Computed values

| Crystal | Symmetry | System | Functional | Energy relative to the unstrained cell [meV/atom] | Mean in-plane stress, positive in tension [GPa] |
|---|---|---|---|---|---|
| Hf1 S7 Se1 Sn3 | R3m, rhombohedral | -1.6% (0001) biaxial strain | MACE-MPA-0 (machine-learned potential) | 3.559 | -1.496 |